compound; system; functional; remark; result
amorphous In-Ga oxide (In:Ga = 3:1); "O atom (bonded to 4 In; 3.49 Å from the defect) at an O vacancy holding one H (charge +1; as H on metal; the missing O was bonded to 3 In and 1 Ga; nearest metals In at 2.1 Å, In at 2.1 Å, Ga at 2.4 Å, In at 2.6 Å and In at 3.6 Å)"; DFT-r2SCAN; "not checked against measurements; a learned potential made the glass; without the cell's charged background, about 0.2 eV higher per unit of positive charge; with the core hole its sign may differ"; "initial-state O 1s binding-energy shift (relative to its element's mean in the defect-free film) 0.07 eV; initial-state O 1s binding-energy shift (relative to the same atom without the defect) -0.02 eV"
a-In–Ga–Zn–O with cation ratio In:Ga:Zn = 1:4:1; "O atom (bonded to 2 Ga and 2 Zn; to 3 Ga and 1 Zn without the defect; 2.79 Å from the defect) at interstitial H (charge -1; as a hydroxyl; nearest metals Zn at 2.4 Å, Ga at 2.5 Å, In at 2.6 Å, Zn at 2.7 Å and Zn at 2.7 Å)"; DFT-r2SCAN; "not checked against measurements; a learned potential made the glass; it may ionize in a larger cell; metals trap two of the electrons, and in HSE06 such forms are almost never as stable as charge +1; without the cell's charged background, about 0.2 eV higher per unit of positive charge; with the core hole its sign may differ"; "initial-state O 1s binding-energy shift (relative to its element's mean in the defect-free film) -0.01 eV; initial-state O 1s binding-energy shift (relative to the same atom without the defect) 0.14 eV"
InGaZnO₄ (amorphous, quench rate = 3 K/ps); "O atom (bonded to 1 In, 1 Ga and 1 Zn; 3.08 Å from the defect) at an O vacancy (charge +2; the missing O was bonded to 2 In and 1 Ga; nearest metals Ga at 2.3 Å, In at 2.5 Å, Zn at 2.6 Å, In at 2.9 Å and Zn at 3.2 Å)"; DFT-r2SCAN; "not checked against measurements; a learned potential made the glass; includes a lasting rearrangement of the glass; without the cell's charged background, about 0.2 eV higher per unit of positive charge; with the core hole its sign may differ"; "initial-state O 1s binding-energy shift (relative to its element's mean in the defect-free film) -0.04 eV; initial-state O 1s binding-energy shift (relative to the same atom without the defect) -0.31 eV"
a-In–Ga–Zn–O with cation ratio In:Ga:Zn = 1:1:2; "O atom (bonded to 1 In and 2 Ga; 3.03 Å from the defect) at an O vacancy holding one H (charge +1; as H on metal; the missing O was bonded to 2 Ga and 1 Zn; nearest metals Ga at 1.7 Å, Zn at 2.1 Å, Ga at 2.4 Å, Zn at 3.5 Å and Zn at 3.6 Å)"; DFT-r2SCAN; "not checked against measurements; a learned potential made the glass; without the cell's charged background, about 0.2 eV higher per unit of positive charge; with the core hole its sign may differ"; "initial-state O 1s binding-energy shift (relative to its element's mean in the defect-free film) 0.53 eV; initial-state O 1s binding-energy shift (relative to the same atom without the defect) 0.06 eV"
a-In–Ga–Zn–O with cation ratio In:Ga:Zn = 10:1:1; "O atom (bonded to 3 In and 1 Zn; 3.49 Å from the defect) at an O vacancy (charge +2; the missing O was bonded to 4 In; nearest metals In at 2.3 Å, In at 2.5 Å, In at 2.5 Å, In at 3.1 Å and In at 3.6 Å)"; DFT-r2SCAN; "not checked against measurements; a learned potential made the glass; without the cell's charged background, about 0.2 eV higher per unit of positive charge; with the core hole its sign may differ"; "initial-state O 1s binding-energy shift (relative to its element's mean in the defect-free film) 0.55 eV; initial-state O 1s binding-energy shift (relative to the same atom without the defect) 0.15 eV"
amorphous In-Ga-Zn oxide (In:Ga:Zn = 1:2:1); "O atom (bonded to 1 In, 1 Ga and 2 Zn; 3.23 Å from the defect) at an O vacancy holding one H (charge -1; as H on metal; the missing O was bonded to 1 In and 2 Zn; nearest metals Zn at 1.7 Å, Zn at 1.9 Å, In at 2.3 Å, Ga at 3.3 Å and Ga at 3.7 Å)"; DFT-r2SCAN; "not checked against measurements; a learned potential made the glass; metals trap two of the electrons, and in HSE06 such forms are almost never as stable as charge +1; without the cell's charged background, about 0.2 eV higher per unit of positive charge; with the core hole its sign may differ"; "initial-state O 1s binding-energy shift (relative to its element's mean in the defect-free film) 0.21 eV; initial-state O 1s binding-energy shift (relative to the same atom without the defect) 0.02 eV"
amorphous In-Ga-Zn oxide (In:Ga:Zn = 3:2:1); "O atom (bonded to 2 In and 1 Ga; 2.39 Å from the defect) at interstitial H (charge -1; as H on metal; nearest metals In at 1.8 Å, Ga at 1.9 Å, Ga at 2.3 Å, In at 2.6 Å and Ga at 3.7 Å)"; DFT-r2SCAN; "not checked against measurements; a learned potential made the glass; usually not the lowest form at this charge; includes a lasting rearrangement of the glass; without the cell's charged background, about 0.2 eV higher per unit of positive charge; with the core hole its sign may differ"; "initial-state O 1s binding-energy shift (relative to its element's mean in the defect-free film) -0.21 eV; initial-state O 1s binding-energy shift (relative to the same atom without the defect) 0.06 eV"
amorphous ternary oxide containing indium and zinc in a mole ratio of 5 to 1; "O atom (neighbours In at 2.08 Å (which has 5 O), Zn at 2.11 Å (4 O), In at 2.20 Å (5 O), In at 2.36 Å (6 O); 2.85 Å from the defect) at an O vacancy (charge 0; the missing O was bonded to 2 In and 1 Zn; nearest metals Zn at 1.7 Å, In at 2.1 Å, In at 2.5 Å, Zn at 2.7 Å and In at 3.0 Å)"; DFT-r2SCAN; "not checked against measurements; a learned potential made the glass; it may ionize in a larger cell; with the core hole its sign may differ"; "initial-state O 1s binding-energy shift (relative to its element's mean in the defect-free film) 0.40 eV; initial-state O 1s binding-energy shift (relative to the same atom without the defect) 0.87 eV"
a-In–Ga–Zn–O with cation ratio In:Ga:Zn = 2:3:1; "O atom (neighbours Ga at 1.91 Å (which has 3 O), Ga at 1.99 Å (5 O), Zn at 2.02 Å (4 O), In at 2.29 Å (5 O); 2.67 Å from the defect) at an O vacancy holding one H (charge -1; as H on metal; the missing O was bonded to 2 In, 1 Ga and 1 Zn; nearest metals In at 2.1 Å, Zn at 2.1 Å, Ga at 2.3 Å, In at 2.9 Å and Ga at 3.4 Å)"; DFT-r2SCAN; "not checked against measurements; a learned potential made the glass; it may ionize in a larger cell; metals trap two of the electrons, and in HSE06 such forms are almost never as stable as charge +1; without the cell's charged background, about 0.2 eV higher per unit of positive charge; with the core hole its sign may differ"; "initial-state O 1s binding-energy shift (relative to its element's mean in the defect-free film) -0.13 eV; initial-state O 1s binding-energy shift (relative to the same atom without the defect) 0.49 eV"
amorphous ternary oxide containing indium and zinc in a mole ratio of 1 to 5; "O atom (bonded to 1 In and 3 Zn; 2.89 Å from the defect) at an O vacancy (charge +2; the missing O was bonded to 2 In and 2 Zn; nearest metals Zn at 2.0 Å, In at 2.4 Å, Zn at 2.6 Å, In at 2.9 Å and Zn at 3.3 Å)"; DFT-r2SCAN; "not checked against measurements; a learned potential made the glass; without the cell's charged background, about 0.2 eV higher per unit of positive charge; with the core hole its sign may differ"; "initial-state O 1s binding-energy shift (relative to its element's mean in the defect-free film) 0.65 eV; initial-state O 1s binding-energy shift (relative to the same atom without the defect) 0.08 eV"
amorphous In-Ga-Zn oxide (In:Ga:Zn = 5:1:3); "O atom (bonded to 2 In and 1 Ga; 3.39 Å from the defect) at an O vacancy (charge +2; the missing O was bonded to 2 In and 2 Zn; nearest metals In at 2.3 Å, In at 2.5 Å, Zn at 2.5 Å, Zn at 2.7 Å and Zn at 2.8 Å)"; DFT-r2SCAN; "not checked against measurements; a learned potential made the glass; includes a lasting rearrangement of the glass; without the cell's charged background, about 0.2 eV higher per unit of positive charge; with the core hole its sign may differ"; "initial-state O 1s binding-energy shift (relative to its element's mean in the defect-free film) -0.01 eV; initial-state O 1s binding-energy shift (relative to the same atom without the defect) 0.29 eV"
amorphous ternary oxide containing gallium and zinc in a mole ratio of 2 to 1; "O atom (bonded to 3 Ga; 3.39 Å from the defect) at interstitial H (charge -1; as a hydroxyl; nearest metals Ga at 2.4 Å, Ga at 2.4 Å, Ga at 2.6 Å, Ga at 2.9 Å and Ga at 3.0 Å)"; DFT-r2SCAN; "not checked against measurements; a learned potential made the glass; metals trap two of the electrons; includes a lasting rearrangement of the glass; without the cell's charged background, about 0.2 eV higher per unit of positive charge; with the core hole its sign may differ"; "initial-state O 1s binding-energy shift (relative to its element's mean in the defect-free film) 0.39 eV; initial-state O 1s binding-energy shift (relative to the same atom without the defect) -0.08 eV"
amorphous In-Zn oxide (In:Zn = 1:3); "O atom (bonded to 1 In and 2 Zn; 3.20 Å from the defect) at an O vacancy (charge 0; the missing O was bonded to 1 In and 3 Zn; nearest metals Zn at 1.8 Å, Zn at 1.9 Å, In at 2.2 Å, Zn at 2.8 Å and Zn at 3.4 Å)"; DFT-r2SCAN; "not checked against measurements; a learned potential made the glass; with the core hole its sign may differ"; "initial-state O 1s binding-energy shift (relative to its element's mean in the defect-free film) -0.15 eV; initial-state O 1s binding-energy shift (relative to the same atom without the defect) 0.17 eV"
amorphous In-Ga oxide (In:Ga = 2:1); O atom (neighbours In at 2.00 Å (which has 5 O), In at 2.09 Å (5 O), In at 2.13 Å (6 O)), defect-free, quenched sample 7; DFT-r2SCAN; "not checked against measurements; a learned potential made the glass"; initial-state O 1s binding-energy shift (relative to its element's mean in the defect-free film) -0.58 eV
amorphous ternary oxide containing indium and gallium in a mole ratio of 1 to 1; "O atom (bonded to 4 In; 3.83 Å from the defect) at an O vacancy (charge 0; the missing O was bonded to 3 In and 1 Ga; nearest metals In at 1.7 Å, Ga at 1.8 Å, In at 2.2 Å, In at 2.6 Å and Ga at 3.0 Å)"; DFT-r2SCAN; "not checked against measurements; a learned potential made the glass; with the core hole its sign may differ"; "initial-state O 1s binding-energy shift (relative to its element's mean in the defect-free film) 0.15 eV; initial-state O 1s binding-energy shift (relative to the same atom without the defect) -0.02 eV"
amorphous In-Ga-Zn oxide (In:Ga:Zn = 2:1:1); "O atom (bonded to 1 In and 2 Ga; 3.02 Å from the defect) at an O vacancy (charge 0; the missing O was bonded to 3 In and 1 Zn; nearest metals In at 1.8 Å, Zn at 2.1 Å, In at 2.3 Å, In at 2.3 Å and Ga at 3.3 Å)"; DFT-r2SCAN; "not checked against measurements; a learned potential made the glass; with the core hole its sign may differ"; "initial-state O 1s binding-energy shift (relative to its element's mean in the defect-free film) 0.29 eV; initial-state O 1s binding-energy shift (relative to the same atom without the defect) 0.11 eV"
a-In–Ga–Zn–O with cation ratio In:Ga:Zn = 3:1:1; "O atom (bonded to 3 In and 1 Zn; 3.12 Å from the defect) at an O vacancy with one H 2.7 Å away (charge -1; as H on metal; the missing O was bonded to 4 In; the metals nearest to the vacant site are In at 1.9 Å, In at 2.3 Å, In at 2.6 Å, In at 2.7 Å and In at 2.8 Å)"; DFT-r2SCAN; "not checked against measurements; a learned potential made the glass; it may ionize in a larger cell; metals trap two of the electrons, and in HSE06 such forms are almost never as stable as charge +1; without the cell's charged background, about 0.2 eV higher per unit of positive charge; with the core hole its sign may differ"; "initial-state O 1s binding-energy shift (relative to its element's mean in the defect-free film) 0.15 eV; initial-state O 1s binding-energy shift (relative to the same atom without the defect) 0.20 eV"
a-In–Ga–Zn–O with cation ratio In:Ga:Zn = 3:1:2; "O atom (bonded to 2 In and 1 Zn; 2.32 Å from the defect) at interstitial H (charge +1; as a hydroxyl; nearest metals In at 2.4 Å, In at 2.4 Å, Ga at 2.4 Å, Zn at 2.6 Å and Zn at 3.2 Å)"; DFT-r2SCAN; "not checked against measurements; a learned potential made the glass; without the cell's charged background, about 0.2 eV higher per unit of positive charge; with the core hole its sign may differ"; "initial-state O 1s binding-energy shift (relative to its element's mean in the defect-free film) -0.40 eV; initial-state O 1s binding-energy shift (relative to the same atom without the defect) 0.10 eV"
amorphous ternary oxide containing gallium and zinc in a mole ratio of 5 to 1; "O atom (bonded to 2 Ga and 1 Zn; 3.01 Å from the defect) at an O vacancy (charge +2; the missing O was bonded to 2 Ga and 1 Zn; nearest metals Ga at 1.8 Å, Zn at 2.4 Å, Ga at 2.5 Å, Ga at 3.2 Å and Ga at 3.5 Å)"; DFT-r2SCAN; "not checked against measurements; a learned potential made the glass; without the cell's charged background, about 0.2 eV higher per unit of positive charge; with the core hole its sign may differ"; "initial-state O 1s binding-energy shift (relative to its element's mean in the defect-free film) 0.19 eV; initial-state O 1s binding-energy shift (relative to the same atom without the defect) 0.16 eV"
amorphous In-Zn oxide (In:Zn = 1:2); "O atom (bonded to 2 In and 2 Zn; 2.83 Å from the defect) at interstitial H (charge -1; as a hydroxyl; nearest metals In at 2.5 Å, In at 2.6 Å, In at 2.8 Å, In at 2.9 Å and In at 3.3 Å)"; DFT-r2SCAN; "not checked against measurements; a learned potential made the glass; metals trap two of the electrons, and in HSE06 such forms are almost never as stable as charge +1; includes a lasting rearrangement of the glass; without the cell's charged background, about 0.2 eV higher per unit of positive charge; with the core hole its sign may differ"; "initial-state O 1s binding-energy shift (relative to its element's mean in the defect-free film) 0.34 eV; initial-state O 1s binding-energy shift (relative to the same atom without the defect) 0.02 eV"
amorphous ternary oxide containing gallium and zinc in a mole ratio of 1 to 5; "O atom (bonded to 4 Zn; 3.58 Å from the defect) at interstitial H (charge +1; as a hydroxyl; nearest metals Zn at 2.5 Å, Zn at 2.5 Å, Ga at 2.7 Å, Zn at 2.9 Å and Zn at 3.3 Å)"; DFT-r2SCAN; "not checked against measurements; a learned potential made the glass; without the cell's charged background, about 0.2 eV higher per unit of positive charge; with the core hole its sign may differ"; "initial-state O 1s binding-energy shift (relative to its element's mean in the defect-free film) 0.29 eV; initial-state O 1s binding-energy shift (relative to the same atom without the defect) 0.01 eV"
a-In–Ga–Zn–O with cation ratio In:Ga:Zn = 5:1:6; "O atom (bonded to 4 In; to 3 In without the defect; 3.04 Å from the defect) at an O vacancy (charge 0; the missing O was bonded to 3 In; nearest metals In at 1.5 Å, In at 2.2 Å, In at 2.6 Å, In at 3.5 Å and Zn at 3.5 Å)"; DFT-r2SCAN; "not checked against measurements; a learned potential made the glass; includes a lasting rearrangement of the glass; with the core hole its sign may differ"; "initial-state O 1s binding-energy shift (relative to its element's mean in the defect-free film) -0.23 eV; initial-state O 1s binding-energy shift (relative to the same atom without the defect) 0.41 eV"
amorphous ternary oxide containing indium and zinc in a mole ratio of 2 to 1; "O atom (bonded to 3 In and 1 Zn; 3.35 Å from the defect) at interstitial H (charge +1; as a hydroxyl; nearest metals Zn at 2.4 Å, In at 2.6 Å, In at 2.8 Å, In at 2.9 Å and In at 3.0 Å)"; DFT-r2SCAN; "not checked against measurements; a learned potential made the glass; the structure isn't a minimum in HSE06; without the cell's charged background, about 0.2 eV higher per unit of positive charge; with the core hole its sign may differ"; "initial-state O 1s binding-energy shift (relative to its element's mean in the defect-free film) -0.34 eV; initial-state O 1s binding-energy shift (relative to the same atom without the defect) 0.05 eV"
a-In–Ga–Zn–O with cation ratio In:Ga:Zn = 2:1:2; "O atom (bonded to 2 In, 1 Ga and 1 Zn; 3.91 Å from the defect) at interstitial H (charge +1; as a hydroxyl; nearest metals In at 2.6 Å, Zn at 2.7 Å, In at 2.7 Å, Ga at 2.7 Å and In at 3.0 Å)"; DFT-r2SCAN; "not checked against measurements; a learned potential made the glass; without the cell's charged background, about 0.2 eV higher per unit of positive charge; with the core hole its sign may differ"; "initial-state O 1s binding-energy shift (relative to its element's mean in the defect-free film) -0.07 eV; initial-state O 1s binding-energy shift (relative to the same atom without the defect) 0.12 eV"
amorphous In-Ga-Zn oxide (In:Ga:Zn = 4:1:1); "O atom (bonded to 1 In, 1 Ga and 1 Zn; 3.92 Å from the defect) at interstitial H (charge +1; as a hydroxyl; nearest metals Zn at 2.4 Å, Zn at 2.5 Å, In at 2.6 Å, Ga at 2.6 Å and Ga at 2.8 Å)"; DFT-r2SCAN; "not checked against measurements; a learned potential made the glass; without the cell's charged background, about 0.2 eV higher per unit of positive charge; with the core hole its sign may differ"; "initial-state O 1s binding-energy shift (relative to its element's mean in the defect-free film) 0.11 eV; initial-state O 1s binding-energy shift (relative to the same atom without the defect) 0.07 eV"
amorphous ternary oxide containing gallium and zinc in a mole ratio of 1 to 2; "O atom (bonded to 2 Ga and 2 Zn; 2.47 Å from the defect) at an O vacancy holding one H (charge +1; as H on metal; the missing O was bonded to 1 Ga and 3 Zn; nearest metals Ga at 1.8 Å, Zn at 2.3 Å, Zn at 2.4 Å, Zn at 2.5 Å and Zn at 3.6 Å)"; DFT-r2SCAN; "not checked against measurements; a learned potential made the glass; without the cell's charged background, about 0.2 eV higher per unit of positive charge; with the core hole its sign may differ"; "initial-state O 1s binding-energy shift (relative to its element's mean in the defect-free film) 0.79 eV; initial-state O 1s binding-energy shift (relative to the same atom without the defect) 0.04 eV"
amorphous In2O3; "O atom (bonded to 3 In; 2.86 Å from the defect) at interstitial H (charge -1; as H on metal; nearest metals In at 1.8 Å, In at 2.0 Å, In at 3.1 Å, In at 3.2 Å and In at 3.2 Å)"; DFT-r2SCAN; "not checked against measurements; a learned potential made the glass; usually not the lowest form at this charge; without the cell's charged background, about 0.2 eV higher per unit of positive charge; with the core hole its sign may differ"; "initial-state O 1s binding-energy shift (relative to its element's mean in the defect-free film) -0.56 eV; initial-state O 1s binding-energy shift (relative to the same atom without the defect) -0.13 eV"
a-In–Ga–Zn–O with cation ratio In:Ga:Zn = 1:3:6; "O atom (bonded to 2 Ga and 1 Zn; 3.69 Å from the defect) at an O vacancy holding one H (charge +1; as H on metal; the missing O was bonded to 1 Ga and 3 Zn; nearest metals Ga at 1.7 Å, Zn at 2.0 Å, Zn at 2.1 Å, Zn at 2.6 Å and Zn at 3.4 Å)"; DFT-r2SCAN; "not checked against measurements; a learned potential made the glass; without the cell's charged background, about 0.2 eV higher per unit of positive charge; with the core hole its sign may differ"; "initial-state O 1s binding-energy shift (relative to its element's mean in the defect-free film) 0.18 eV; initial-state O 1s binding-energy shift (relative to the same atom without the defect) -0.28 eV"
amorphous In-Ga-Zn oxide (In:Ga:Zn = 2:1:3); "O atom (bonded to 1 Ga and 2 Zn; 3.67 Å from the defect) at an O vacancy (charge +2; the missing O was bonded to 2 In and 2 Zn; nearest metals Zn at 2.1 Å, In at 2.3 Å, In at 2.3 Å, Zn at 2.4 Å and Zn at 3.5 Å)"; DFT-r2SCAN; "not checked against measurements; a learned potential made the glass; without the cell's charged background, about 0.2 eV higher per unit of positive charge; with the core hole its sign may differ"; "initial-state O 1s binding-energy shift (relative to its element's mean in the defect-free film) 0.34 eV; initial-state O 1s binding-energy shift (relative to the same atom without the defect) -0.05 eV"
am-Ga₂O₃; "O atom (bonded to 3 Ga; 2.76 Å from the defect) at an O vacancy holding two H (charge 0; as two H on metals; the missing O was bonded to 3 Ga; nearest metals Ga at 1.9 Å, Ga at 2.2 Å, Ga at 2.6 Å, Ga at 2.7 Å and Ga at 2.9 Å)"; DFT-r2SCAN; "not checked against measurements; a learned potential made the glass; with the core hole its sign may differ"; "initial-state O 1s binding-energy shift (relative to its element's mean in the defect-free film) -0.16 eV; initial-state O 1s binding-energy shift (relative to the same atom without the defect) 0.00 eV"
amorphous In-Ga oxide (In:Ga = 1:2); "O atom (bonded to 1 In and 2 Ga; to 2 In and 1 Ga without the defect; 1.89 Å from the defect) at an O vacancy holding one H (charge +1; as H on metal; the missing O was bonded to 3 Ga; nearest metals Ga at 1.9 Å, Ga at 1.9 Å, Ga at 2.6 Å, In at 3.2 Å and Ga at 3.3 Å)"; DFT-r2SCAN; "not checked against measurements; a learned potential made the glass; without the cell's charged background, about 0.2 eV higher per unit of positive charge; with the core hole its sign may differ"; "initial-state O 1s binding-energy shift (relative to its element's mean in the defect-free film) -0.11 eV; initial-state O 1s binding-energy shift (relative to the same atom without the defect) 0.17 eV"
amorphous ternary oxide containing indium and gallium in a mole ratio of 1 to 5; "O atom (bonded to 3 Ga; 3.85 Å from the defect) at an O vacancy (charge 0; the missing O was bonded to 3 Ga; nearest metals Ga at 1.5 Å, Ga at 2.0 Å, Ga at 2.1 Å, In at 3.5 Å and Ga at 3.7 Å)"; DFT-r2SCAN; "not checked against measurements; a learned potential made the glass; with the core hole its sign may differ"; "initial-state O 1s binding-energy shift (relative to its element's mean in the defect-free film) 0.44 eV; initial-state O 1s binding-energy shift (relative to the same atom without the defect) -0.01 eV"